First-principles data

compound  symmetry  method  result
yttrium diselenide (YSe2)  P4/nmm  DFT-r2SCAN  formation energy -1.79 eV/atom
CsPbHgF3  P4mm  DFT-r2SCAN  cell volume per atom 25.1 Å^3/atom